First-principles data

monoclinic sodium vanadium fluoride NaVF4 (space group No. 14), F-site Cl (site 3 of 4), substituted fraction x = 1/32 | GGA-PBEsol | net spin magnetisation per cell: 16 μB | largest local spin magnetic moment μ_spin: 1.610 μB
tavorite-type HFeSO5 (space group No. 15), neutral vacancy on the O sublattice (site 2 of 3), 32-atom supercell | r²SCAN (remark: not the ground state) | net spin magnetisation per cell: 20 μB | largest local spin magnetic moment μ_spin: 4.110 μB
InGa3N4 (space group Pmm2), neutral Ga vacancy (site 1 of 2), 32-atom cell | GGA-PBEsol | net spin magnetisation per cell: 3 μB | largest local spin magnetic moment μ_spin: 0.479 μB
orthorhombic mercury zinc selenide Hg2Zn5Se7 (space group No. 44), Hg-site Cu, substituted fraction x = 1/4 | LDA (remark: doubtful: the moment doesn't fit the electron count, so bands are partly filled on this k-mesh) | net spin magnetisation per cell: 0.529 μB | largest local spin magnetic moment μ_spin: 0.139 μB
tetragonal thallium cobalt chloride Tl3CoCl5 (space group No. 140), Tl-site Rb (8-fold site), substituted fraction x = 1/12 | r²SCAN+rVV10 | net spin magnetisation per cell: 12 μB | largest local spin magnetic moment μ_spin: 2.524 μB
orthorhombic ZnSiN2 (space group Pna21), Mn substituting for Zn, 1 in 8 | r²SCAN | net spin magnetisation per cell: 5 μB | largest local spin magnetic moment μ_spin: 4.120 μB
CaGe2O5 (space group Pbam), K substituting for Ca, 1 in 4 | N12 | net spin magnetisation per cell: 1 μB | largest local spin magnetic moment μ_spin: 0.439 μB
rhombohedral barium bismuth tantalum oxide Ba2BiTaO6 (space group No. 148), Bi-site Ag, substituted fraction x = 1/4 | r²SCAN (remark: doubtful: the moment doesn't fit the electron count, so bands are partly filled on this k-mesh) | net spin magnetisation per cell: 1.407 μB | largest local spin magnetic moment μ_spin: 0.472 μB
monoclinic CsRbAg2HfSe4 (space group No. 3), neutral vacancy on the Hf sublattice, 36-atom supercell | r²SCAN | net spin magnetisation per cell: 2 μB | largest local spin magnetic moment μ_spin: 0.320 μB
β-SeO2 (space group Pmc21), Ag substituting for Se (site 2 of 2), 1 in 8 | rVV10 (remark: doubtful) | net spin magnetisation per cell: 0.111 μB | largest local spin magnetic moment μ_spin: 0.048 μB
tetragonal magnesium manganese oxide MgMn5O8 (space group No. 119), Mn-site Re (site 1 of 2), substituted fraction x = 1/10 | SCAN (remark: not the ground state) | net spin magnetisation per cell: 41.95 μB | largest local spin magnetic moment μ_spin: 4.468 μB
orthorhombic gadolinium aluminum oxide Gd3AlO6 (space group No. 36), neutral vacancy on the Gd sublattice (site 2 of 2), 40-atom supercell | GGA-PBEsol | net spin magnetisation per cell: 74 μB | largest local spin magnetic moment μ_spin: 6.825 μB
triclinic InAl5P2As4 (space group No. 1), neutral vacancy on the As sublattice (site 3 of 4), 24-atom supercell | r²SCAN (remark: doubtful: the moment doesn't fit the electron count, so bands are partly filled on this k-mesh) | net spin magnetisation per cell: 0.889 μB | largest local spin magnetic moment μ_spin: 0.101 μB
cubic yttrium nickel oxide Y2Ni2O7 (space group No. 227), neutral vacancy on the O sublattice (next to 4 Y), 44-atom supercell | r²SCAN | net spin magnetisation per cell: 2 μB | largest local spin magnetic moment μ_spin: 0.305 μB
cubic pyrochlore calcium pyroniobate, Nb-site Sn, substituted fraction x = 1/8 | GGA-PBEsol | net spin magnetisation per cell: 1 μB | largest local spin magnetic moment μ_spin: 0.233 μB
triclinic yttrium ruthenium oxide Y7RuO12 (space group No. 1), intermediate pair | GGA-PBEsol | net spin magnetisation per cell: 2 μB | largest local spin magnetic moment μ_spin: 0.755 μB
monoclinic GeSb4S7 (space group No. 11), S-site P (site 6 of 7), substituted fraction x = 1/28 | optB88-vdW (remark: doubtful: the moment doesn't fit the electron count, so bands are partly filled on this k-mesh) | net spin magnetisation per cell: 0.684 μB | largest local spin magnetic moment μ_spin: 0.086 μB
orthorhombic strontium titanium cobalt oxide Sr4TiCoO8 (space group No. 65), neutral vacancy on the O sublattice (next to 1 Co), 28-atom supercell | r²SCAN (remark: doubtful: the run may have ended in a false, metastable or unconverged electronic or spin state) | net spin magnetisation per cell: 7.998 μB | largest local spin magnetic moment μ_spin: 2.979 μB
rutile NiF2 (space group P42/mnm), Sb substituting for Ni, 1 in 8 | LDA (remark: doubtful: the moment doesn't fit the electron count, so bands are partly filled on this k-mesh) | net spin magnetisation per cell: 1.625 μB | largest local spin magnetic moment μ_spin: 1.491 μB
ilmenite-type calcium metastannate, Ca-site Co, substituted fraction x = 1/8 | r²SCAN | net spin magnetisation per cell: 3 μB | largest local spin magnetic moment μ_spin: 2.635 μB
CaV2O5 (space group Pmmn), S substituting for O (next to 1 V), 1 in 20 | r²SCAN+rVV10 (remark: not the ground state) | net spin magnetisation per cell: 8 μB | largest local spin magnetic moment μ_spin: 0.935 μB
trigonal scandium gallium aluminum nitride ScGaAl4N6 (space group No. 156), neutral vacancy on the Al sublattice (site 3 of 4), 36-atom supercell | GGA-PBEsol | net spin magnetisation per cell: 2.999 μB | largest local spin magnetic moment μ_spin: 0.526 μB
tetragonal tribarium silicate (space group No. 140), Ba-site Lu (8-fold site), substituted fraction x = 1/12 | GGA-PBEsol | net spin magnetisation per cell: 1 μB | largest local spin magnetic moment μ_spin: 0.106 μB
Ba2CaS3 (space group P-3m1), La substituting for Ba, 25% La | WC (remark: doubtful) | net spin magnetisation per cell: 0.000 μB | largest local spin magnetic moment μ_spin: 0.000 μB
Ga7As2Sb5 (space group Cm), neutral Sb-on-Ga antisite (site 6 of 7), 42-atom cell | GGA-PBEsol (remark: doubtful) | net spin magnetisation per cell: 0.118 μB | largest local spin magnetic moment μ_spin: 0.019 μB
Hf2Zr2S5Se3 (space group P3m1), As substituting for S (site 5 of 5), 1 in 15 | HSE06+D3(BJ) (remark: doubtful) | net spin magnetisation per cell: 0.500 μB | largest local spin magnetic moment μ_spin: 0.133 μB
Ga7P3As3Sb (space group Cm), neutral Ga vacancy (site 6 of 7), 42-atom cell | LDA (remark: doubtful) | net spin magnetisation per cell: 0.223 μB | largest local spin magnetic moment μ_spin: 0.068 μB
hexagonal Mn-Fe-Ni compound MnFe2Ni (space group No. 187), neutral Fe on the Ni site, 36-atom supercell | GGA-PBEsol (remark: doubtful: two programs disagree under PBEsol) | net spin magnetisation per cell: 12.02 μB
triclinic HfZr3S4Se4 (space group No. 1), neutral vacancy on the Se sublattice (site 4 of 4), 24-atom supercell | TASK (remark: doubtful) | net spin magnetisation per cell: 1.93 μB
rhombohedral diiron trioxide (space group No. 167), Fe-site Al, substituted fraction x = 1/16 | HISS | net spin magnetisation per cell: 43 μB | largest local spin magnetic moment μ_spin: 4.209 μB
cubic Ni-Sn compound Ni7Sn (space group No. 225), Ni-site Mn (next to 12 Ni), substituted fraction x = 1/28 | r²SCAN (remark: doubtful) | net spin magnetisation per cell: 17.48 μB
orthorhombic scandium indium nitride Sc4In3N7 (space group No. 44), N-site C (site 3 of 7), substituted fraction x = 1/14 | MS-PBEl (remark: doubtful: the moment doesn't fit the electron count, so bands are partly filled on this k-mesh) | net spin magnetisation per cell: 0.748 μB | largest local spin magnetic moment μ_spin: 0.176 μB